wurtzite gallium nitride, Be-vacancy pair (BeGa–VN), charge +1, spin 1/2, about C3v symmetry, nucleus: Be with 3 N at 1.71 Å, part of the defect, 3.71 Å from the atom with the most spin; DD-PBE0 on HSE06 geometries (remark: this charge is never the stable one); isotropic ⁹Be hyperfine coupling a 0.26 MHz; axial ⁹Be hyperfine coupling b (A∥ = a + 2b) -0.30 MHz; quadrupole coupling eQVzz/h of ⁹Be 2.13 MHz; net spin on the atom (in its Voronoi cell) 0.033 electrons
4H-silicon carbide, Be-N pair (BeSi–NC), 4H polytype, charge 0, spin 1/2, on the hexagonal site of C and the hexagonal site of Si, about Cs symmetry, nucleus: Be with 2 C at 1.81 to 1.82 Å and 1 N at 1.89 Å, part of the defect, 2.22 Å from the atom with the most spin; DD-PBE0 on HSE06 geometries; isotropic ⁹Be hyperfine coupling a 3.04 MHz; axial ⁹Be hyperfine coupling b (A∥ = a + 2b) -1.53 MHz; net spin on the atom (in its Voronoi cell) 0.062 electrons